Q: What does PBE give for a sheet of Ge2SeS (remark: doubtful: it includes the strain energy of another functional's geometry)?
A: The E_mix (reference: GeSe and GeS sheets of the same type) is 2.129 meV/atom.